DFT results

At the rev-vdW-DF2//r2SCAN+rVV10 level, SF6 adsorbed on fluorinated α-Al2O3(0001), with 15.3 bridging F per nm² (coverage 0.73 per nm², intact) (remark: not checked against measurements) shows an adsorption energy (negative if bound) of -0.16 eV.
At the HSE06 ΔSCF on r2SCAN geometries level, an O atom (of a hydroxyl; neighbours Ga at 1.92 Å (which has 5 O), In at 2.11 Å (6 O); H at 0.967 Å; 0.97 Å from the defect) at interstitial H (charge -1; as a hydroxyl; nearest metals Ga at 2.4 Å, In at 2.6 Å, In at 2.6 Å, Ga at 2.8 Å and In at 2.9 Å) in non-crystalline In-Ga oxide of metal composition In:Ga = 2:1 (remark: a learned potential made the glass; metals trap two of the electrons, and in HSE06 such forms are almost never as stable as charge +1; without the cell's charged background, about 0.2 eV higher per unit of positive charge) shows a core-level O 1s binding-energy shift (relative to its element's mean in the defect-free film) of 1.67 eV.
At the transition-state theory on optB88-vdW//r2SCAN+rVV10 level, tricarbonyl(2,3-dimethylbutadiene)ruthenium adsorbed on a full inhibitor layer of acetic acid (bound by AcOH → C2H3O2* + ½ H2; 5.6 per nm²) on pristine (100) surface of TiN (1.78 nm² supercell, gas pressure 10 Pa) (remark: not checked against measurements; its electronic state is in doubt; with estimated vibrations) shows a log10 of the equilibrium fractional coverage by the intact molecule, ignoring reactions (250 °C) of -10.1.
According to rev-vdW-DF2//r2SCAN+rVV10, the etch step (*Si)GeHCl2 → *SiH + GeCl2(g) (GeCl2 leaving) on slab of Si(111) whose top-layer atoms are each capped with one H (1.15 nm² surface cell) (remark: r2SCAN+rVV10 missed its lab check on desorption) has a reaction energy (to the separated products) of 0.74 eV and a desorption energy of the gaseous product of 0.42 eV.
At the r2SCAN+rVV10//rev-vdW-DF2 level, EtCp adsorbed on Ir(211) (remark: the same calculation in rev-vdW-DF2 missed its lab check) shows a formation energy (against CH4(g) and H2(g)) of 4.58 eV.
According to r2SCAN+rVV10//rev-vdW-DF2, the formation of surface-bound Al(CH3CH(CH2)CH3) and CH3CH(CH2)CH3 fragments from adsorbed Al(CH3CH(CH2)CH3)2 on the (110) face of NiAl terminated by aluminum and nickel (remark: this method puts whole depositions too far uphill) has a reaction energy (each species adsorbed separately) of 0.24 eV.
According to r²SCAN, the F_{i}–H_{i} center in monoclinic hafnium oxide (charge state 0) (remark: such values missed their lab check) has an initial-state O 1s binding-energy shift from the perfect crystal (one atom 3.5 Å from the defect's centre) of 0.05 eV, an initial-state O 1s binding-energy shift from the perfect crystal (one atom 4.0 Å from the defect's centre) of -0.12 eV, an initial-state O 1s binding-energy shift from the perfect crystal (one atom 4.3 Å from the defect's centre) of 0.20 eV and an initial-state O 1s binding-energy shift from the perfect crystal (one atom 5.5 Å from the defect's centre) of -0.18 eV.
According to RPBE, a near-interface O vacancy in SiO2/4H-SiC(11-20) (0.0 Å into the amorphous SiO2 from interface 1, total charge 0, reaction: Si-Si + H2 → Si-H + H-Si) (remark: one path at one site in one model; may include a change elsewhere in the stack; the reactants have a lower arrangement; not checked against measurements) has an energy of the initial state relative to the neutral site alone and H2 in the gas of 0.75 eV.